Tetrakis(dimethylamido)hafnium adsorbed on a full inhibitor layer of acetic acid (bound by AcOH + OH* → C2H3O2* + H2O; 6.7 per nm²) on amorphous HfO₂ with 6.7 OH/nm² (1.19 nm² cell) was studied in rev-vdW-DF2//r2SCAN+rVV10 (remark: not checked against measurements; one patch of a glass that a learned potential made), where its molecular adsorption energy (negative if bound) equals -0.87 eV.

Within r2SCAN meta-GGA, the I2 stacking fault on (0001) in a random hcp Ti0.833Al0.167 alloy (without segregation) (remark: this method probably overstates the magnetism; rough) is found to have an expansion normal to the fault of 0.07 Å.

Bis(2,4-dimethylpentadienyl)ruthenium adsorbed on Cu₂O(100) with 5.6 bridging OH per 100 Å² (model for the native oxide on copper) (1.43 nm² cell, gas at 10 Pa) was studied in transition-state theory on HSE06-D3(BJ)//r2SCAN+rVV10 (remark: not checked against measurements), where its log10 of the equilibrium fractional coverage by the intact molecule, ignoring reactions (250 °C) equals -4.1.

atomic C adsorbed on N-terminated ε-TaN(10-11) was studied in r2SCAN+rVV10//rev-vdW-DF2 (remark: the same calculation in rev-vdW-DF2 missed its lab check), where its formation energy (against CH4(g) and H2(g)) equals 1.89 eV.

Within r2SCAN meta-GGA, Hᵢ-Si_N in beta-silicon nitride (charge 0, C1 but nearly Cs symmetry, local vibrational mode: the 2nd highest of 2, a bend or wag of H across its bond to Si, in a phonon gap) is found to have a share of the mode's kinetic energy (on the defect's H) of 0.67, a share of the mode's kinetic energy (on a Si 1.48 Å from the defect's H) of 0.07 and an angle of the motion from the c axis (for the defect's H) of 89 degrees.

Within DFT-LDA, ZrO₂:Sc (Pca2₁, 6.25% cation-site substitution, 1.56% of O sites vacant for charge balance) ((001) film at +2% biaxial strain, one quasi-random Zr30Sc2O63 cell, single domain, axis 1 the long one and 3 along the polarization as counted from fluorite) (remark: not checked against measurements) is found to have an elastic constant C11 of 305 GPa, an elastic constant C22 of 361 GPa, an elastic constant C33 of 341 GPa, an elastic constant C23 of 115 GPa, an elastic constant C13 of 97 GPa and an elastic constant C12 of 105 GPa.

The reaction Si-C + HF → Si-F + H-C of one molecule with one Si-C bond in amorphous SiC:H dielectric whose H atomic fraction is 42% (represented by Si₄₀C₄₄H₆₀) (at one 1.89 Å bond picked as typical, with the attacked Si bonded to 4 C, and the leaving C to 2 H and 2 Si at angles of 105°, 107° and 115° to the bond) was studied in PBE0-D3(BJ) on r2SCAN+rVV10 geometries (remark: the same calculation in r2SCAN+rVV10 missed its lab check on reaction energies; the glass is a bond-switching model), where its reaction energy (from the free gas and the empty glass, negative if favourable) equals 0.28 eV.

Within r2SCAN on r2SCAN+rVV10 geometries, an O atom (in MoO2; bonded to Mo, and to Ru of the surface) of the adsorbed product of the step MoO2Cl* → MoO2* + Cl* (earlier: MoO2Cl2 dissociates at its bond to Cl) on clean Ru(0001) (coverage 0.99 per nm²) (remark: the product may have lower forms) is found to have a Bader charge of O (ground state) of -0.93 e, a Bader charge of O (with the core hole, counting its charge) of -0.67 e and an adsorbate's gain of Bader electrons with the core hole (which overstates the charge transfer) of 0.85.